Computed values

Compound, Case, Functional, Remark, Result
amorphous indium gallium zinc oxide with an atomic ratio of In:Ga:Zn = 5:1:6, "Zn atom (bonded to 4 O; 2.57 Å from the defect) at interstitial H (charge -1; as a hydroxyl; nearest metals Zn at 2.5 Å, Zn at 2.6 Å, Ga at 2.7 Å, In at 2.7 Å and In at 2.8 Å)", HSE06 on r²SCAN geometries, "such values missed their lab check; a learned potential made the glass; it may ionize in a larger cell; metals trap two of the electrons, and in HSE06 such forms are almost never as stable as charge +1; includes a lasting rearrangement of the glass", C_Q(⁶⁷Zn) -16.7 MHz
"indium zinc oxide (amorphous, 1 In per 2 Zn)", "Zn atom (neighbours O at 1.96, 2.00, 2.03 and 2.04 Å; nearest metal Zn at 2.60 Å; 2.56 Å from the defect) at interstitial H (charge +1; as a hydroxyl; nearest metals Zn at 2.5 Å, Zn at 2.6 Å, Zn at 2.6 Å, Zn at 2.7 Å and Zn at 2.9 Å)", HSE06 on r²SCAN geometries, such values missed their lab check; a learned potential made the glass, C_Q(⁶⁷Zn) 24.5 MHz; electric field gradient asymmetry parameter 0.47
"gallium zinc oxide (amorphous, 1 Ga per 5 Zn)", "Zn atom (bonded to 4 O; 2.57 Å from the defect) (the lower in coupling of 2 such) at interstitial H (charge +1; as a hydroxyl; nearest metals Zn at 2.3 Å, Zn at 2.3 Å, Zn at 2.5 Å, Zn at 2.6 Å and Zn at 2.6 Å)", LAK on r²SCAN geometries, such values missed their lab check; a learned potential made the glass, C_Q(⁶⁷Zn) 26.4 MHz
"gallium zinc oxide (amorphous, 1 Ga per 1 Zn)", "Zn atom (bonded to 4 O; 3.82 Å from the defect) at an O vacancy holding one H (charge -1; as H on metal; the missing O was bonded to 2 Ga and 1 Zn; nearest metals Zn at 1.7 Å, Ga at 1.7 Å, Ga at 2.1 Å, Zn at 3.4 Å and Ga at 3.5 Å)", HSE06 on r²SCAN geometries, such values missed their lab check; a learned potential made the glass; metals trap two of the electrons, C_Q(⁶⁷Zn) 27.3 MHz
amorphous indium gallium zinc oxide with an atomic ratio of In:Ga:Zn = 2:1:3, "Zn atom (bonded to 4 O; 2.63 Å from the defect) at an O vacancy (charge 0; the missing O was bonded to 2 In and 1 Zn; nearest metals In at 2.0 Å, Zn at 2.3 Å, In at 2.6 Å, Zn at 2.6 Å and In at 3.0 Å)", LAK on r²SCAN geometries, such values missed their lab check; a learned potential made the glass; it may ionize in a larger cell, C_Q(⁶⁷Zn) 17.2 MHz
"indium zinc oxide (amorphous, 1 In per 5 Zn)", "Zn atom (bonded to 4 O; 3.68 Å from the defect) at an O vacancy holding one H (charge -1; as H on metal; the missing O was bonded to 2 In and 2 Zn; nearest metals Zn at 1.8 Å, Zn at 2.0 Å, In at 2.3 Å, In at 2.7 Å and Zn at 3.4 Å)", LAK on r²SCAN geometries, "such values missed their lab check; a learned potential made the glass; it may ionize in a larger cell; metals trap two of the electrons, and in HSE06 such forms are almost never as stable as charge +1", C_Q(⁶⁷Zn) 21.5 MHz
"gallium zinc oxide (amorphous, 1 Ga per 2 Zn)", "Zn atom (bonded to 3 O at 1.84 to 2.01 Å), defect-free quenched configuration #7", LAK on r²SCAN geometries, such values missed their lab check; a learned potential made the glass, C_Q(⁶⁷Zn) 53.8 MHz